At the LAK on r²SCAN geometries level, an O atom (bonded to 3 In and 1 Zn at 1.96 to 2.52 Å) in a-InGaZnO (In:Ga:Zn = 1:1:2) (melt-quench model no. 5, without defects) (remark: such values missed their lab check; a learned potential made the glass) shows a quadrupole coupling C_Q of ¹⁷O of -1.84 MHz.

According to r2SCAN, an O atom (bonded to 2 In and 2 Zn; 3.39 Å from the defect) at an O vacancy holding one H (charge -1; as H on metal; the missing O was bonded to 1 Ga and 2 Zn; nearest metals Zn at 1.6 Å, Ga at 1.6 Å, Zn at 2.2 Å, Zn at 2.6 Å and In at 3.3 Å) in a-InGaZnO (In:Ga:Zn = 2:1:1) (remark: such values missed their lab check; a learned potential made the glass; the structure isn't a minimum in HSE06; it may ionize in a larger cell; metals trap two of the electrons, and in HSE06 such forms are almost never as stable as charge +1) has a quadrupole coupling C_Q of ¹⁷O of 2.09 MHz and a field-gradient asymmetry η of 0.54.

According to LAK on r²SCAN geometries, an O atom (bonded to 1 In and 3 Zn; 3.12 Å from the defect) at interstitial H (charge -1; as H on metal; nearest metals Zn at 1.6 Å, In at 2.1 Å, Ga at 2.3 Å, Ga at 2.9 Å and Ga at 3.0 Å) in amorphous InGaZnO4 (cooled at 270 K/ps) (remark: such values missed their lab check; a learned potential made the glass; usually not the lowest form at this charge) has a quadrupole coupling C_Q of ¹⁷O of 2.30 MHz.

At the LAK on r²SCAN geometries level, an O atom (bonded to 4 In; 2.92 Å from the defect) at interstitial H (charge +1; as a hydroxyl; nearest metals Zn at 2.4 Å, In at 2.6 Å, Ga at 2.6 Å, In at 2.8 Å and In at 3.1 Å) in a-InGaZnO (In:Ga:Zn = 5:1:3) (remark: such values missed their lab check; a learned potential made the glass) shows a quadrupole coupling C_Q of ¹⁷O of -0.77 MHz.

At the LAK on r²SCAN geometries level, an O atom (bonded to 3 In and 1 Ga; 3.11 Å from the defect) at an O vacancy (charge 0; the missing O was bonded to 2 In and 2 Zn; nearest metals In at 2.0 Å, In at 2.2 Å, Zn at 2.6 Å, Zn at 3.1 Å and In at 3.7 Å) in amorphous In-Ga-Zn oxide (In:Ga:Zn = 2:1:2) (remark: such values missed their lab check; a learned potential made the glass; it may ionize in a larger cell) shows a quadrupole coupling C_Q of ¹⁷O of 2.87 MHz.

At the LAK on r²SCAN geometries level, an O atom (bonded to 1 In, 2 Ga and 1 Zn; 3.31 Å from the defect) at interstitial H (charge -1; as a hydroxyl; nearest metals Ga at 2.3 Å, In at 2.4 Å, In at 2.4 Å, Zn at 2.5 Å and Ga at 2.5 Å) in amorphous In-Ga-Zn oxide (In:Ga:Zn = 2:2:1) (remark: such values missed their lab check; a learned potential made the glass; it may ionize in a larger cell; metals trap two of the electrons, and in HSE06 such forms are almost never as stable as charge +1) shows a quadrupole coupling C_Q of ¹⁷O of -2.32 MHz.

At the HSE06 on r²SCAN geometries level, an O atom (bonded to 1 In and 3 Zn; 2.63 Å from the defect) at an O vacancy (charge +2; the missing O was bonded to 1 In and 3 Zn; nearest metals Zn at 2.0 Å, In at 2.3 Å, Zn at 2.4 Å, Zn at 2.5 Å and In at 3.6 Å) in a-InGaZnO (In:Ga:Zn = 5:1:6) (remark: such values missed their lab check; a learned potential made the glass) shows a quadrupole coupling C_Q of ¹⁷O of -3.36 MHz.

At the HSE06 on r²SCAN geometries level, an O atom (neighbours Zn at 1.92 Å (which has 4 O), Zn at 1.95 Å (4 O), In at 2.15 Å (6 O); 2.3 Å from the defect) at an O vacancy (charge +2; the missing O was bonded to 2 In, 1 Ga and 1 Zn; nearest metals In at 1.9 Å, Zn at 2.0 Å, Ga at 2.4 Å, In at 2.6 Å and Zn at 3.2 Å) in amorphous In-Ga-Zn oxide (In:Ga:Zn = 1:1:4) (remark: such values missed their lab check; a learned potential made the glass) shows a quadrupole coupling C_Q of ¹⁷O of 5.39 MHz and a field-gradient asymmetry η of 0.77.

According to r2SCAN, an O atom (bonded to 3 In and 1 Zn; 3.81 Å from the defect) at interstitial H (charge +1; as a hydroxyl; nearest metals In at 2.4 Å, In at 2.5 Å, In at 2.6 Å, In at 2.8 Å and In at 3.3 Å) in non-crystalline In-Zn oxide of metal composition In:Zn = 5:1 (remark: such values missed their lab check; a learned potential made the glass) has a quadrupole coupling C_Q of ¹⁷O of -1.20 MHz and a field-gradient asymmetry η of 0.84.

According to r2SCAN, an O atom (bonded to 1 Ga and 3 Zn; 3.67 Å from the defect) at an O vacancy (charge +2; the missing O was bonded to 4 Zn; nearest metals Zn at 2.4 Å, Zn at 2.5 Å, Zn at 2.5 Å, Zn at 2.7 Å and Zn at 3.6 Å) in amorphous Ga-Zn oxide (Ga:Zn = 1:5) (remark: such values missed their lab check; a learned potential made the glass) has a quadrupole coupling C_Q of ¹⁷O of -2.57 MHz and a field-gradient asymmetry η of 0.13.

At the r2SCAN level, an O atom (bonded to 2 In and 2 Zn at 1.93 to 2.15 Å) in amorphous In-Zn oxide (In:Zn = 1:1) (defect-free, quenched sample 3) (remark: such values missed their lab check; a learned potential made the glass) shows a quadrupole coupling C_Q of ¹⁷O of 2.78 MHz and a field-gradient asymmetry η of 0.21.

At the LAK on r²SCAN geometries level, an O atom (bonded to 1 In and 3 Zn; 3.20 Å from the defect) at interstitial H (charge -1; as a hydroxyl; nearest metals Zn at 2.2 Å, In at 2.4 Å, Zn at 2.5 Å, In at 2.6 Å and Zn at 2.6 Å) in amorphous In-Zn oxide (In:Zn = 1:3) (remark: such values missed their lab check; a learned potential made the glass; it may ionize in a larger cell; metals trap two of the electrons, and in HSE06 such forms are almost never as stable as charge +1; includes a lasting rearrangement of the glass) shows a quadrupole coupling C_Q of ¹⁷O of 1.57 MHz.

At the r2SCAN level, an O atom (bonded to 3 In; to 4 In without the defect; 2.82 Å from the defect) at an O vacancy holding one H (charge +1; as H on metal; the missing O was bonded to 3 In; nearest metals In at 2.0 Å, In at 2.2 Å, In at 2.5 Å, In at 3.2 Å and In at 3.7 Å) in amorphous In2O3 (remark: such values missed their lab check; a learned potential made the glass) shows a quadrupole coupling C_Q of ¹⁷O of 4.80 MHz and a field-gradient asymmetry η of 0.32.

According to LAK on r²SCAN geometries, an O atom (bonded to 4 In; 3.11 Å from the defect) at an O vacancy (charge 0; the missing O was bonded to 3 In; nearest metals In at 1.3 Å, In at 1.9 Å, In at 2.5 Å, In at 3.6 Å and In at 3.6 Å) in a-InGaZnO (In:Ga:Zn = 10:1:1) (remark: such values missed their lab check; a learned potential made the glass; includes a lasting rearrangement of the glass) has a quadrupole coupling C_Q of ¹⁷O of 1.95 MHz.

According to r2SCAN, an O atom (bonded to 3 Ga; 3.00 Å from the defect) at an O vacancy holding one H (charge +1; as H on metal; the missing O was bonded to 3 Ga; nearest metals Ga at 2.0 Å, Ga at 2.4 Å, Ga at 2.5 Å, Ga at 3.1 Å and Zn at 3.5 Å) in non-crystalline Ga-Zn oxide of metal composition Ga:Zn = 5:1 (remark: such values missed their lab check; a learned potential made the glass) has a quadrupole coupling C_Q of ¹⁷O of 5.83 MHz and a field-gradient asymmetry η of 0.40.

At the HSE06 on r²SCAN geometries level, an O atom (bonded to 1 Ga and 3 Zn; 3.74 Å from the defect) at interstitial H (charge -1; as a hydroxyl; nearest metals Zn at 2.4 Å, Zn at 2.5 Å, Zn at 2.6 Å, Ga at 2.6 Å and Zn at 3.0 Å) in amorphous In-Ga-Zn oxide (In:Ga:Zn = 1:3:6) (remark: such values missed their lab check; a learned potential made the glass; metals trap two of the electrons, and in HSE06 such forms are almost never as stable as charge +1; includes a lasting rearrangement of the glass) shows a quadrupole coupling C_Q of ¹⁷O of 3.88 MHz.